Compound; Space group; Method; Result
Mn1 Pt2 Si1; Cmcm; DFT-r2SCAN; electronic density of states at the Fermi level N(E_F) 0.23 per eV per atom
DyPdSn; Pnma; DFT-r2SCAN; incompressibility 102 GPa